Calculated properties

formula, symmetry, system, theory, remark, result
4H-silicon carbide, -, "C-site As, 4H, hexagonal carbon site, +1 charge state, electron-phonon scattering neglected, isotropic average", HSE06 (partly with r2SCAN force constants) + T-matrix and Boltzmann transport, "the same calculation in r2SCAN missed its lab check on dopants that give free carriers; the defect's scattering is probably a little low; rough, as it's largely extrapolated to long waves", lattice thermal conductivity at 300 K (1e21 defects/cm³) 76.2 W/(m K)
c-boron nitride, -, "N-site H, q = +1, 1 unpaired spin, defect density 1e20 cm⁻³, without phonon-carrier scattering", PBEsol (partly with r2SCAN force constants) + T-matrix and Boltzmann transport, "the same calculation in r2SCAN missed its lab check on dopants that give free carriers; the defect's scattering is probably a little low; leaves out scattering by the defect's spin or reorientation; from a small supercell, whose images affect the defect strongly", lattice thermal conductivity at 300 K (free paths limited by boundaries to 20 nm) 51.4 W/(m K); lattice thermal conductivity at 300 K (free paths limited by boundaries to 100 nm) 110 W/(m K); lattice thermal conductivity at 300 K (free paths limited by boundaries to 1000 nm) 182 W/(m K)
carbon, "Fd-3m, #227", "substitutional Zn atom, q = +1, S = 3/2, without phonon–carrier scattering, n_def = 1×10²⁰ cm⁻³", r2SCAN + T-matrix and Boltzmann transport, this method missed its lab check on dopants that give free carriers; leaves out scattering by the defect's spin or reorientation, lattice thermal conductivity at 300 K (with only the defect's mass change) 630 W/(m K); lattice thermal conductivity at 300 K (with only the defect's force-constant change) 848 W/(m K)
wurtzite GaN, P63mc, "interstitial O, charge +1, 1 unpaired electron, no free-carrier scattering, 1e20 defects/cm³", PBEsol (partly with r2SCAN force constants) + T-matrix and Boltzmann transport, "the same calculation in r2SCAN missed its lab check on dopants that give free carriers; the defect's scattering is probably a little low; leaves out scattering by the defect's spin or reorientation; from a small supercell, whose images affect the defect strongly", lattice thermal conductivity at 300 K (perpendicular to c) 123 W/(m K); lattice thermal conductivity at 300 K (along c) 117 W/(m K)